{"compound": "BSiPN4", "space_group": "R3", "system": "+1.5% biaxial strain in the (10-10) plane", "method": "PBEsol+D3", "ΔE vs. the undeformed cell [meV atom⁻¹]": 7.269, "avg. in-plane stress (+ = tension) [GPa]": 6.411}
{"compound": "zinc-blende Si0.5Ge0.5", "space_group": "No. 216", "system": "under biaxial strain of +3.6% in the (111) plane", "method": "PBEsol", "ΔE vs. the undeformed cell [meV atom⁻¹]": 30.76, "avg. in-plane stress (+ = tension) [GPa]": 5.981}
{"compound": "Mg3BN3", "space_group": "P4/mmm", "system": "+1.2% uniaxial strain along [110]", "method": "r2SCAN", "ΔE vs. the undeformed cell [meV atom⁻¹]": 0.624, "axial stress under uniaxial loading (tensile positive) [GPa]": 1.683}
{"compound": "CuAu-type copper indium diselenide", "system": "under biaxial strain of +3% in the (001) plane", "method": "rSCAN", "ΔE vs. the undeformed cell [meV atom⁻¹]": 8.547, "avg. in-plane stress (+ = tension) [GPa]": 1.866}
{"compound": "ZrPtSn", "space_group": "F-43m", "system": "-3% uniaxial strain along [001]", "method": "r2SCAN", "ΔE vs. the undeformed cell [meV atom⁻¹]": 10.43, "axial stress under uniaxial loading (tensile positive) [GPa]": -5.221}
{"compound": "Pb3SnSeTe3", "space_group": "P4/mmm", "system": "+3% biaxial strain in the (001) plane", "method": "GFN1-xTB (tight binding)", "ΔE vs. the undeformed cell [meV atom⁻¹]": 45.60, "avg. in-plane stress (+ = tension) [GPa]": 8.062}
{"compound": "LiNbO3-type zinc metatitanate", "space_group": "No. 161", "system": "uniaxial strain ∥ [0001]: -4.5%", "method": "PBEsol", "ΔE vs. the undeformed cell [meV atom⁻¹]": 13.19, "axial stress under uniaxial loading (tensile positive) [GPa]": -9.162}
{"compound": "wurtzite CdSe", "space_group": "P63mc", "system": "-1% uniaxial strain along [1-100]", "method": "r2SCAN", "ΔE vs. the undeformed cell [meV atom⁻¹]": 0.429, "axial stress under uniaxial loading (tensile positive) [GPa]": -0.412}
{"compound": "CdCuOS", "space_group": "No. 129", "system": "under biaxial strain of -0.75% in the (100) plane", "method": "SevenNet-0 (machine-learned potential)", "ΔE vs. the undeformed cell [meV atom⁻¹]": 0.592, "avg. in-plane stress (+ = tension) [GPa]": -0.800}
{"compound": "Ba4Se3Te", "space_group": "I4/mmm", "system": "+1% uniaxial strain along [110], other dimensions held", "method": "PET-MAD-S 1.6+D3(BJ) (machine-learned potential)", "ΔE vs. the undeformed cell [meV atom⁻¹]": 0.832, "axial stress under uniaxial loading (tensile positive) [GPa]": 0.676}
{"compound": "Fe4HfSi3", "space_group": "No. 123", "system": "under biaxial strain of -2% in the (001) plane", "method": "SCAN", "ΔE vs. the undeformed cell [meV atom⁻¹]": 18.20, "avg. in-plane stress (+ = tension) [GPa]": -10.72}
{"compound": "zinc oxide", "system": "under biaxial strain of -2.25% in the (10-10) plane", "method": "AM05", "ΔE vs. the undeformed cell [meV atom⁻¹]": 7.249, "avg. in-plane stress (+ = tension) [GPa]": -4.104}